Calculated properties

Q: What does r2SCAN with HSE06 band edges give for an oxygen-for-phosphorus substitution in MgBeSi2P4 (I-4)?
A: The zero-phonon line (ZPL) for hole capture at q = 0 is 1.22 eV, the relaxation energy for hole capture in charge state 0 is 0.69 eV, the mean phonon energy ħω for hole capture at q = 0 is 25 meV, the Huang–Rhys factor (lower bound) for hole capture in the 0 charge state is 27.2, the classical hole capture barrier from the configuration coordinate diagram (initial charge 0) is 0.10 eV and the E_em (radiative h⁺ capture, initial charge 0) is 0.53 eV.